Calculated properties

Task: estimate the r2SCAN result for AlInAu2Li4 [P-4m2].
Answer: absorptive part of the interband relative permittivity at 3 eV 1.7 and absorptive part of the interband relative permittivity at 5 eV 6.7